Relaxed structures from a DFT study of the reaction Si-O + CH3OH → Si-OCH3 + H-O of one molecule with one Si-O bond in amorphous Zn2SiO4

They can include metastable forms, forms that only their symmetry keeps from distorting, and reference structures, such as a clean host or a free molecule. Many lattices were held, and may come from another functional. Learned potentials proposed many of the starting structures, and made any amorphous part.

A cell of the film with the gas or its products, at a minimum along the reaction's path (1 C, 4 H, 65 O, 16 Si and 32 Zn atoms), relaxed in r2SCAN+rVV10:
118
Lattice="11.0656 0.1353 -0.1049 0.1391 10.9908 -0.0523 -0.1065 -0.0518 11.2857" pbc="T T T"
Si 0.772 6.066 -0.032
Zn 9.041 7.879 -0.04
O 2.367 6.293 0.131
H 5.097 0.136 0.174
O 7.521 6.705 0.348
O 10.141 10.291 0.325
O 10.968 7.507 0.401
O 4.413 7.763 0.428
Zn 0.872 9.355 0.432
H 6.959 10.997 0.53
O 0.363 4.637 0.615
O 6.473 2.507 0.66
O 8.729 3.889 0.778
Zn 6.336 8.166 1.039
O 3.438 1.609 1.165
O 8.14 9.01 1.336
Zn 1.88 2.837 1.421
Zn 7.763 5.333 1.703
Si 9.24 10.109 1.716
Zn 3.468 8.183 2.05
O 1.749 9.062 2.122
O 8.478 0.551 2.182
O 3.027 4.324 2.343
Zn 7.004 1.837 2.408
Zn 10.672 4.759 2.392
O 4.737 10.506 2.43
Si 3.834 0.954 2.62
Zn 0.235 7.783 2.704
O 0.578 2.982 2.821
O 6.236 5.115 2.762
O 0.966 6.053 2.84
O 9.227 5.895 2.915
O 5.574 8.239 2.878
O 10.264 9.527 2.865
Zn 4.798 3.976 3.062
O 5.014 1.944 3.211
Si 2.416 5.493 3.329
O 3.416 6.777 3.405
Zn 0.977 10.467 3.398
O 2.539 0.757 3.535
Si 5.524 9.687 3.646
Zn 6.227 6.642 3.879
O 10.687 1.069 4.033
Zn 8.785 0.63 4.145
O 6.904 10.347 4.084
O 7.55 2.243 4.203
Si 0.29 2.388 4.325
Si 8.95 6.44 4.434
O 7.903 7.665 4.388
O 10.397 3.721 4.82
O 2.208 4.901 4.825
O 4.584 9.487 4.985
Zn 5.786 2.056 5.115
O 4.797 3.776 5.118
O 10.417 6.829 5.063
Zn 3.837 7.658 5.114
O 1.475 9.918 5.215
Zn 8.537 3.456 5.272
O 8.167 5.332 5.346
O 1.449 2.261 5.453
Zn 7.669 9.214 5.541
Zn 2.426 0.574 5.599
Zn 0.443 5.1 5.551
O 5.286 6.413 5.605
O 8.838 10.912 5.913
Zn 2.809 3.465 6.11
Si 5.099 4.941 6.234
O 2.256 7.481 6.224
Si 1.75 9.011 6.514
O 6.177 0.866 6.556
O 3.58 1.68 6.881
O 8.421 2.373 6.947
Zn 10.407 7.404 6.934
Si 7.741 0.874 6.955
Zn 5.011 10.273 6.955
O 6.285 4.403 7.206
O 8.868 8.501 7.165
O 3.814 4.863 7.275
Zn 7.856 5.481 7.294
O 6.49 9.106 7.327
O 2.943 9.8 7.264
O 1.118 4.928 7.436
O 0.421 8.835 7.454
Zn 10.028 10.254 7.472
O 9.723 5.714 7.684
Zn 2.587 6.304 7.773
Si 7.626 8.376 8.224
O 8.116 0.213 8.375
Si 10.979 5.03 8.434
Si 3.557 1.375 8.486
Zn 9.467 2.209 8.543
O 7.167 6.841 8.51
Zn 5.171 4.13 8.833
O 4.444 10.983 8.83
O 10.634 0.57 9.017
O 2.001 1.396 8.954
O 10.591 3.635 9.115
Zn 3.185 9.484 9.205
O 3.142 7.508 9.26
O 4.286 2.543 9.392
O 0.388 5.979 9.655
O 8.244 8.916 9.672
O 6.974 4.013 9.887
Si 0.96 0.71 9.985
Zn 6.579 5.943 10.122
Zn 9.048 10.926 10.092
H 6.223 0.381 10.178
O 4.627 5.527 10.195
H 6.914 9.205 10.273
O 8.611 1.948 10.4
O 1.735 10.238 10.354
Si 3.622 6.726 10.632
O 6.016 9.415 10.696
Si 7.602 3.07 11.035
C 6.115 10.792 11.021
Zn 10.325 3.161 11.081
Zn 4.623 2.184 11.204
O 0.689 1.695 11.264

A cell of the film with the gas or its products, at a minimum along the reaction's path (1 C, 4 H, 65 O, 16 Si and 32 Zn atoms), relaxed in r2SCAN+rVV10:
118
Lattice="11.0656 0.1353 -0.1049 0.1391 10.9908 -0.0523 -0.1065 -0.0518 11.2857" pbc="T T T"
Zn 10.468 3.386 -0.092
Zn 4.724 2.123 0.013
Zn 9.19 7.9 -0.027
O 0.858 1.936 0.063
Si 0.88 6.217 0.135
O 2.461 6.563 0.336
O 7.673 6.729 0.416
O 4.589 7.979 0.382
O 11.049 7.614 0.531
Zn 0.901 9.391 0.46
O 10.289 10.529 0.513
O 6.486 2.335 0.689
O 8.729 3.805 0.769
O 0.513 4.755 0.776
Zn 6.47 8.161 1.121
O 8.111 9.222 1.064
O 3.397 1.736 1.298
Zn 1.918 3.08 1.494
Zn 7.815 5.257 1.733
Si 9.227 10.197 1.732
Zn 3.487 8.228 2.099
O 1.815 9.211 2.128
O 8.459 0.63 2.222
O 4.727 10.603 2.363
Zn 6.914 1.732 2.515
O 3.037 4.498 2.525
Zn 10.846 4.906 2.561
O 6.163 5.153 2.629
Si 3.821 1.021 2.717
O 5.54 8.318 2.861
O 0.669 3.08 2.959
O 1.021 6.256 3.037
O 10.045 9.529 2.958
Zn 4.804 3.977 3.141
O 9.194 5.645 3.054
Zn 0.381 8.046 3.228
O 5.018 1.97 3.323
Zn 1.091 10.585 3.403
Si 2.472 5.675 3.533
O 3.505 6.931 3.626
Si 5.459 9.773 3.601
O 2.601 0.769 3.73
Zn 5.99 6.624 3.813
O 6.862 10.388 4.006
Zn 8.917 0.721 4.136
O 10.814 1.116 4.093
O 7.791 7.521 4.206
O 7.549 2.249 4.281
Si 0.349 2.466 4.437
Si 8.823 6.316 4.489
O 1.07 9.141 4.768
O 4.479 9.683 4.923
O 10.432 3.759 4.956
O 2.173 5.049 5.006
Zn 7.942 9.196 5.116
O 4.755 3.776 5.174
O 10.188 6.854 5.227
Zn 5.853 2.118 5.302
Zn 8.577 3.419 5.343
O 8.092 5.268 5.503
O 1.475 2.313 5.591
Zn 4.051 7.808 5.553
Zn 0.372 5.254 5.681
O 5.359 6.326 5.655
Zn 2.443 0.649 5.775
O 8.918 10.767 5.774
Zn 2.809 3.562 6.153
Si 5.117 4.887 6.327
Si 1.372 8.897 6.31
O 2.363 7.614 6.488
O 6.356 0.77 6.635
Zn 5.117 10.407 6.75
Si 7.967 0.682 6.928
O 3.694 1.841 6.908
O 8.6 2.205 6.934
Zn 9.649 7.567 7.046
O 7.869 8.381 7.007
O 2.115 10.205 6.956
O 6.258 4.163 7.243
O 0.074 8.639 7.288
O 5.211 8.565 7.28
O 3.833 4.896 7.397
O 0.964 5.072 7.541
Zn 7.779 5.319 7.468
Zn 2.533 6.306 7.9
O 9.527 5.902 8.044
Si 6.577 8.118 7.989
Zn 10.27 10.146 8.099
O 8.482 10.99 8.288
Si 3.592 1.424 8.476
O 6.668 6.58 8.479
O 4.198 10.87 8.498
Zn 9.537 2.314 8.569
Si 10.896 5.22 8.603
Zn 2.881 9.504 8.856
Zn 5.13 4.149 8.955
O 10.727 0.778 9.129
O 2.092 1.61 9.07
O 10.506 3.799 9.254
O 3.064 7.617 9.323
H 8.508 8.941 9.286
H 6.336 10.935 9.282
O 4.525 2.362 9.448
O 6.749 8.884 9.468
O 9.432 8.926 9.617
O 0.522 6.043 9.819
O 6.87 4.054 10.037
C 6.364 10.142 10.022
Si 1.051 0.886 10.09
Zn 9.038 0.074 10.315
O 8.488 1.94 10.271
O 4.545 5.609 10.283
Zn 6.516 5.982 10.317
O 1.745 10.352 10.341
H 5.383 10.039 10.504
Si 3.663 6.911 10.687
H 7.085 10.39 10.814
Si 7.553 3.003 11.057

A cell of the film after the reaction (1 C, 4 H, 65 O, 16 Si and 32 Zn atoms), relaxed in r2SCAN+rVV10:
118
Lattice="11.0656 0.1353 -0.1049 0.1391 10.9908 -0.0523 -0.1065 -0.0518 11.2857" pbc="T T T"
Zn 10.521 3.299 -0.042
O 0.895 1.823 0.126
Zn 4.793 2.034 0.061
Si 0.893 6.156 0.201
O 2.476 6.506 0.379
O 4.613 7.916 0.424
O 10.218 10.379 0.36
O 7.707 6.659 0.462
Zn 0.905 9.308 0.475
O 11.039 7.54 0.586
O 6.565 2.239 0.717
O 8.783 3.743 0.81
O 0.557 4.675 0.811
O 8.126 9.134 1.103
Zn 6.495 8.069 1.163
O 3.467 1.641 1.347
Zn 1.981 2.977 1.559
Si 9.26 10.127 1.695
Zn 7.9 5.215 1.783
Zn 3.536 8.176 2.146
O 1.867 9.164 2.119
O 8.544 0.574 2.21
O 4.813 10.513 2.424
Zn 6.998 1.685 2.555
O 3.1 4.411 2.568
Zn 10.914 4.831 2.6
O 6.237 5.06 2.668
Si 3.898 0.928 2.767
O 5.611 8.227 2.915
O 10.18 9.521 2.881
O 0.717 3 3.012
O 9.27 5.555 3.121
O 1.089 6.178 3.059
Zn 4.871 3.894 3.186
Zn 0.455 7.972 3.19
O 5.09 1.885 3.373
Zn 1.119 10.514 3.433
Si 2.538 5.601 3.567
O 3.565 6.861 3.654
Si 5.569 9.684 3.65
O 2.671 0.669 3.769
Zn 6.097 6.534 3.852
O 6.987 10.291 4.022
Zn 8.967 0.599 4.16
O 10.862 1.045 4.159
O 7.881 7.442 4.248
O 7.621 2.148 4.332
Si 0.408 2.392 4.498
Si 8.902 6.232 4.557
O 1.147 9.044 4.761
O 10.506 3.679 5.045
O 2.237 4.978 5.041
O 4.623 9.593 4.997
O 4.841 3.698 5.217
Zn 7.997 9.095 5.206
O 10.251 6.767 5.314
Zn 5.926 2.028 5.367
Zn 8.643 3.331 5.388
O 8.137 5.176 5.54
O 1.564 2.241 5.621
Zn 4.152 7.732 5.583
Zn 0.446 5.19 5.745
O 5.445 6.256 5.693
Zn 2.542 0.585 5.801
O 8.999 10.672 5.828
Zn 2.884 3.5 6.195
Si 1.467 8.821 6.305
Si 5.207 4.815 6.364
O 2.467 7.545 6.5
O 6.445 0.672 6.701
O 2.227 10.124 6.948
Zn 5.209 10.306 6.851
Si 8.056 0.57 6.996
O 3.767 1.782 6.964
O 8.677 2.097 6.99
O 7.956 8.302 7.056
Zn 9.726 7.497 7.183
O 6.332 4.086 7.293
O 0.181 8.574 7.285
O 3.921 4.834 7.429
O 5.335 8.495 7.439
Zn 7.848 5.246 7.51
O 1.102 5.003 7.605
Zn 2.645 6.257 7.927
O 9.639 5.723 8.017
Si 6.73 8.065 8.12
Zn 10.342 10.014 8.185
O 8.557 10.838 8.356
Si 3.647 1.362 8.53
Zn 9.692 2.295 8.546
Si 11.01 5.125 8.639
O 6.81 6.511 8.567
O 4.256 10.811 8.569
Zn 2.93 9.444 8.875
Zn 5.17 4.086 8.994
O 10.778 0.71 9.148
O 2.143 1.538 9.123
O 10.685 3.701 9.313
H 6.393 10.802 9.304
O 3.069 7.566 9.368
O 9.839 8.407 9.424
O 4.571 2.304 9.504
H 10.671 7.903 9.5
O 6.927 8.795 9.616
O 0.522 6.017 9.87
Si 1.094 0.804 10.128
O 6.862 4.018 10.115
C 6.468 10.057 10.09
O 8.542 1.983 10.227
Zn 9.005 0.143 10.289
O 4.551 5.562 10.303
Zn 6.512 5.93 10.387
O 1.772 10.262 10.359
H 5.49 9.94 10.578
Si 3.673 6.859 10.729
H 7.163 10.403 10.872
Si 7.595 2.973 11.092
Zn 9.006 7.848 11.129

A cell of the film after the gas was taken out (64 O, 16 Si and 32 Zn atoms), relaxed in r2SCAN+rVV10:
112
Lattice="11.0656 0.1353 -0.1049 0.1391 10.9908 -0.0523 -0.1065 -0.0518 11.2857" pbc="T T T"
Zn 9.002 7.969 -0.089
O 2.423 6.451 0.223
O 10.968 7.541 0.309
O 4.523 7.98 0.321
O 10.069 10.248 0.306
O 7.597 6.664 0.387
Zn 0.815 9.367 0.423
O 6.457 2.106 0.501
O 0.318 4.707 0.577
O 8.617 3.724 0.865
O 3.482 1.49 1.087
Zn 6.392 8.05 1.104
O 8.021 9.077 1.315
Zn 1.954 2.744 1.369
Zn 7.786 5.258 1.729
Si 9.194 10.097 1.713
Zn 3.486 8.235 1.993
O 1.739 9.073 2.107
O 8.517 0.552 2.214
O 3.026 4.308 2.325
Zn 6.97 1.725 2.359
Zn 10.7 4.749 2.374
O 4.806 10.466 2.383
Si 3.872 0.903 2.556
Zn 0.229 7.776 2.657
O 0.617 2.958 2.751
O 6.226 5.103 2.765
O 0.962 6.056 2.811
O 10.227 9.479 2.842
O 5.589 8.183 2.893
Zn 4.791 3.946 3.043
O 9.235 5.863 2.954
O 5.016 1.924 3.179
Si 2.425 5.503 3.282
O 3.408 6.803 3.328
Zn 1.008 10.425 3.425
O 2.583 0.717 3.487
Si 5.551 9.647 3.627
Zn 6.239 6.599 3.92
O 10.759 1.056 4.039
Zn 8.84 0.67 4.148
O 7.557 2.251 4.146
O 6.917 10.306 4.097
Si 0.345 2.394 4.269
O 7.9 7.644 4.439
Si 8.965 6.434 4.466
O 10.43 3.717 4.752
O 2.232 4.963 4.8
O 4.563 9.462 4.934
Zn 5.811 2.072 5.071
O 10.421 6.858 5.1
Zn 3.808 7.615 5.071
Zn 8.562 3.451 5.221
O 4.814 3.768 5.162
O 1.594 9.966 5.27
O 1.529 2.313 5.382
O 8.218 5.321 5.407
Zn 2.493 0.632 5.529
Zn 0.452 5.124 5.506
O 5.265 6.401 5.614
Zn 7.682 9.215 5.584
O 8.848 10.929 5.903
Zn 2.8 3.521 6.125
Si 5.1 4.94 6.284
O 2.304 7.532 6.281
O 6.163 0.858 6.499
Si 1.842 9.072 6.59
Zn 4.991 10.283 6.801
Si 7.723 0.89 6.924
O 3.609 1.538 6.921
O 8.401 2.392 6.907
Zn 10.395 7.503 6.955
O 6.276 4.476 7.3
O 3.782 4.861 7.288
Zn 7.875 5.55 7.335
O 8.844 8.59 7.275
O 1.086 4.893 7.37
O 6.426 9.14 7.353
O 3.071 9.816 7.371
O 0.468 8.909 7.467
Zn 10.027 10.302 7.5
O 9.742 5.856 7.81
Zn 2.561 6.308 7.803
Si 7.554 8.468 8.315
O 8.043 0.256 8.355
Si 11.005 5.056 8.43
Si 3.469 1.401 8.542
Zn 9.43 2.226 8.527
O 7.163 6.898 8.554
O 1.876 1.37 8.856
Zn 5.135 4.142 8.933
O 10.555 0.568 9.017
O 10.535 3.681 9.105
O 3.138 7.554 9.267
Zn 3.184 9.527 9.318
O 4.219 0.152 9.352
O 4.119 2.634 9.393
O 0.641 5.929 9.618
O 8.061 9.023 9.771
Si 0.885 0.718 9.959
O 6.91 3.967 9.984
Zn 6.647 5.924 10.14
Zn 8.883 10.898 10.098
O 4.668 5.624 10.238
O 8.642 1.933 10.364
O 1.661 10.258 10.355
Si 3.67 6.826 10.637
Zn 4.689 1.499 10.92
Si 7.538 2.927 11.047
Zn 10.287 3.192 11.081
O 0.667 1.729 11.229
Si 0.729 6.061 11.239
